Simulation summary

## FeGe3SSeTe2 (space group Pm, monoclinic)
PBE results
remark: not the ground state
average distance from the Fe site to its 6 nearest neighbors: 2.811 Å

## FeHgO4Pd2 (space group C2/m, monoclinic)
LDA results
average distance from the Fe site to its 6 nearest neighbors: 1.872 Å

## FeNa2O4V (space group C2/m, monoclinic)
PBE results
average distance from the Fe site to its 6 nearest neighbors: 2.121 Å